finite-field PBEsol run on OH-terminated amorphous InGaZnO4 (6.9 OH nm⁻²), those unreacted O-H bonds that were held in place (2 per cell) around the step O-SiH2(NEt2)* + H2O → O-SiH2(OH)* + HNEt2 (earlier: SiH2(NEt2)2 binds at O-H and loses NEt2 as HNEt2), 1.2 nm² supercell (remark: not checked against measurements; one small patch, and a learned potential made the glass; each bond is taken as a local mode) finished: combined infrared band strength of their stretches prior to the step, for polarisation normal to the surface = 16 km/mol
finite-field PBEsol run on α-cristobalite SiO2(101) with 4.9 single silanols per nm², those unreacted O-H bonds that were held in place (4 per cell) around the step Mo(CO)6 → Mo(CO)5* + CO, 1.6 nm² cell (remark: not checked against measurements; the product may have lower forms; each bond is taken as a local mode) finished: total stretching-mode intensity IIR after the reaction step (surface-normal field) = 27 km/mol
finite-field PBEsol run on 2×1-reconstructed (100) face of germanium with each row consisting of identically oriented OH–Ge–Ge–H dimers, those unreacted Ge-H bonds that were held in place (1 per cell) around the step O-H* + HfCl4 → O-HfCl3* + HCl, 1.3 nm² supercell (remark: not checked against measurements; the product may have lower forms; each bond is taken as a local mode) finished: total stretching-mode intensity IIR after the reaction step (surface-normal field) = 11 km/mol
finite-field PBEsol run on H-terminated Si0.5Ge0.5(100)-(2×1) (one H per dimer atom), those unreacted Ge-H bonds that were held in place (4 per cell) around the step Si-H* + SiMe3(NMe2) → Si-SiMe3* + HNMe2, 1.2 nm² supercell (remark: not checked against measurements; one random arrangement of the alloy; each bond is taken as a local mode) finished: combined infrared band strength of their stretches prior to the step, for polarisation normal to the surface = 101 km/mol